Calculated properties

crystal & symmetry & case & method & remark & result \\
\hline
cubic Al$_{3}$Sc & Pm$\bar{3}$m, #221 & isolated 0.61 nm thick (100) slab, thickness 3 atomic layers, two Al-terminated surfaces, plus an ordered top-side Cl adlayer, areal density 6 at./nm² & PBEsol on rescaled r2SCAN geometries & this method missed its lab check on elements' work functions & mean work function φ (upper and lower surfaces) 4.32 eV \\
cubic RuAl & Pm$\bar{3}$m, #221 & free-standing [111] nanowire (d = 1.33 nm), 54 atoms per unit cell, composition Al$_{27}$Ru$_{27}$ & RPBE on rescaled r2SCAN geometries & this method missed its lab check on elements' work functions & work function Φ 4.47 eV \\
RhSi & P213 & free-standing 0.86 nm diameter [110] nanowire, 30 atoms per repeat, as Rh15Si15 & RPBE on rescaled r2SCAN geometries & this method missed its lab check on elements' work functions & work function Φ 4.59 eV \\
pseudomorphic Os on clean TiN(100) & - & 3 ML thick & r2SCAN+rVV10 & - & WF 5.06 eV; nearest-neighbor distance from the first layer to substrate N 2.01 angstrom; Bader charge per atom in the first layer -0.19 e; abs(μ$_{spin}$) per atom (Hirshfeld, top layer) 0.97 μ_B; top-layer d-band centroid relative to the Fermi energy -1.41 eV \\
an adlayer of atomic Cu on Cu(111) & - & 0.9 nm² cell & rev-vdW-DF2 & lies above a mixture of thinner and denser layers in rev-vdW-DF2 & work function at an adsorbate density of 11.1 nm⁻² 4.68 eV; mean Bader partial charge summed over each adsorbate, at 11.1 adsorbates per square nanometer -0.02 e; work function at an adsorbate density of 13.3 nm⁻² 4.79 eV; mean Bader partial charge summed over each adsorbate, at 13.3 adsorbates per square nanometer -0.02 e; work function at an adsorbate density of 15.5 nm⁻² 4.88 eV; mean Bader partial charge summed over each adsorbate, at 15.5 adsorbates per square nanometer -0.02 e \\
hexagonal MoP & P$\bar{6}$m2, #187 & isolated 1.68 nm thick (10$\bar{1}$0) slab, asymmetric slab of 12 atomic layers, P-terminated top surface & r2SCAN & this method missed its lab check on elements' work functions & mean work function φ (upper and lower surfaces) 4.75 eV \\
CH$_{3}$C-covered N/Ti-terminated TiN(100) & - & surface cell area 1.07 nm² & rev-vdW-DF2 & - & work function at an adsorbate density of 11.2 nm⁻² 3.24 eV; mean Bader partial charge summed over each adsorbate, at 11.2 adsorbates per square nanometer -0.19 e \\
bare ruthenium(0001) & - & inhibitor layer of FC6H4NH2 (bound by FC6H4NH2 → C6H5NF* + ½ H2), 1.57 nm² slab cell, inhibitor loading 0.6 molecules/nm² & r2SCAN+rVV10 & - & electron work function 4.66 eV \\
AlCl adlayer on Al-terminated Al$_{3}$Ta(110) & - & surface cell area 1.4 nm² & rev-vdW-DF2 & - & work function at an adsorbate density of 4.3 nm⁻² 5.15 eV; mean Bader partial charge summed over each adsorbate, at 4.3 adsorbates per square nanometer -0.22 e; work function at an adsorbate density of 5.7 nm⁻² 5.49 eV; mean Bader partial charge summed over each adsorbate, at 5.7 adsorbates per square nanometer -0.21 e; work function at an adsorbate density of 8.6 nm⁻² 5.12 eV; mean Bader partial charge summed over each adsorbate, at 8.6 adsorbates per square nanometer -0.12 e \\
tantalum film strained to the in-plane lattice constant of monolayer WS$_{2}$ & - & 3 ML thick & r2SCAN+rVV10 & - & WF 4.56 eV; nearest-neighbor distance from the first layer to substrate S 2.47 angstrom; Bader charge per atom in the first layer 0.59 e; abs(μ$_{spin}$) per atom (Hirshfeld, top layer) 0.53 μ_B; top-layer d-band centroid relative to the Fermi energy 1.21 eV \\
NH$_{2}$-covered Al/Rh-terminated RhAl(110) & - & surface cell area 1.01 nm² & rev-vdW-DF2 & the surface itself rearranges & work function at an adsorbate density of 11.9 nm⁻² 3.03 eV; mean Bader partial charge summed over each adsorbate, at 11.9 adsorbates per square nanometer -0.68 e; work function at an adsorbate density of 13.8 nm⁻² 3.34 eV; mean Bader partial charge summed over each adsorbate, at 13.8 adsorbates per square nanometer -0.66 e \\
Al & Fm-3m & free-standing 0.69 nm thick (111) film, 3 atomic layers, with 7.3 H atoms/nm² adsorbed in an ordered layer on the top face & PBEsol on rescaled r2SCAN geometries & this method missed its lab check on elements' work functions & mean work function φ (upper and lower surfaces) 3.88 eV \\
cubic NiSi$_{2}$ & Fm$\bar{3}$m, #225 & isolated 1.79 nm thick (100) slab, atomic layers: 13, termination: Si on both faces & PBEsol on rescaled r2SCAN geometries & this method missed its lab check on elements' work functions & work function Φ 4.81 eV \\
cubic CoSi$_{2}$ & Fm$\bar{3}$m, #225 & isolated 0.31 nm thick (111) slab, 3-atomic-layer slab, Si-terminated on both sides, unrelaxed spacing of 0.77 Å to the subsurface Co layer & PBEsol on rescaled r2SCAN geometries & this method missed its lab check on elements' work functions & work function Φ 4.91 eV \\
cubic Nb & Im$\bar{3}$m, #229 & free-standing [100] nanowire (d = 0.79 nm), 9 atoms in one repeat length & r2SCAN & this method missed its lab check on elements' work functions; magnetic here, unlike the bulk, perhaps spuriously & work function Φ 3.78 eV \\
CH$_{3}$C(ads) layer on TiSi$_{2}$(131) (C54 phase, Si/Ti-term., a < b < c) & - & surface cell area 1.11 nm² & rev-vdW-DF2 & - & work function at an adsorbate density of 0.9 nm⁻² 4.17 eV; mean Bader partial charge summed over each adsorbate, at 0.9 adsorbates per square nanometer -1.45 e; work function at an adsorbate density of 1.8 nm⁻² 3.93 eV; mean Bader partial charge summed over each adsorbate, at 1.8 adsorbates per square nanometer -1.78 e; work function at an adsorbate density of 2.7 nm⁻² 3.75 eV; mean Bader partial charge summed over each adsorbate, at 2.7 adsorbates per square nanometer -1.66 e \\
cubic NiAl & Pm$\bar{3}$m, #221 & isolated 0.72 nm thick (100) slab, thickness 5 atomic layers, two Al-terminated surfaces, plus an ordered top-side N adlayer, areal density 6.1 at./nm² & PBEsol on rescaled r2SCAN geometries & this method missed its lab check on elements' work functions & mean work function φ (upper and lower surfaces) 4.15 eV \\
CH$_{3}$O-covered Co/Si-terminated CoSi(100) & - & surface cell area 1.17 nm² & rev-vdW-DF2 & - & work function at an adsorbate density of 6.0 nm⁻² 3.62 eV; mean Bader partial charge summed over each adsorbate, at 6.0 adsorbates per square nanometer -0.78 e \\
Si-terminated hexagonal MoSi$_{2}$(10$\bar{1}$1) covered with atomic iodine & - & surface cell area 1.07 nm² & rev-vdW-DF2 & the surface itself rearranges & work function at an adsorbate density of 7.5 nm⁻² 5.00 eV; mean Bader partial charge summed over each adsorbate, at 7.5 adsorbates per square nanometer -0.34 e; work function at an adsorbate density of 8.4 nm⁻² 4.95 eV; mean Bader partial charge summed over each adsorbate, at 8.4 adsorbates per square nanometer -0.34 e \\
tetragonal TaP & I4$_{1}$md, #109 & free-standing [110] nanowire (d = 0.92 nm), 20 atoms per unit cell, composition Ta$_{10}$P$_{10}$ & RPBE on rescaled r2SCAN geometries & this method missed its lab check on elements' work functions & work function Φ 4.16 eV \\
cubic Rh & Fm$\bar{3}$m, #225 & isolated 0.67 nm thick (110) slab, thickness: 5 atomic layers, adsorbate: N (ordered, top side only), coverage: 9.8 atoms/nm² & RPBE on rescaled r2SCAN geometries & this method missed its lab check on elements' work functions & mean work function φ (upper and lower surfaces) 4.49 eV \\
layer of surface-bound SiF on (010)-oriented NiSi with nickel–silicon termination (unit cell with b < a < c) & - & surface cell area 1.16 nm² & rev-vdW-DF2 & - & work function at an adsorbate density of 0.9 nm⁻² 5.21 eV; mean Bader partial charge summed over each adsorbate, at 0.9 adsorbates per square nanometer 0.15 e; work function at an adsorbate density of 6.9 nm⁻² 6.41 eV; mean Bader partial charge summed over each adsorbate, at 6.9 adsorbates per square nanometer 0.19 e; work function at an adsorbate density of 8.7 nm⁻² 6.35 eV; mean Bader partial charge summed over each adsorbate, at 8.7 adsorbates per square nanometer 0.20 e \\
cubic PtAl & P2$_{1}$3, #198 & free-standing [111] nanowire (d = 1.18 nm), 64 atoms per unit cell, composition Al$_{32}$Pt$_{32}$ & PBEsol on rescaled r2SCAN geometries & this method missed its lab check on elements' work functions & work function Φ 4.69 eV \\
orthorhombic TiSi & Pnma, #62 & free-standing [100] nanowire (d = 0.59 nm), 12 atoms per unit cell, composition Ti$_{6}$Si$_{6}$ & r2SCAN & this method missed its lab check on elements' work functions; partly reconstructed from the ideal cut; magnetic here, unlike the bulk, perhaps spuriously; counted from a Fermi level inside its gap & work function Φ 3.73 eV \\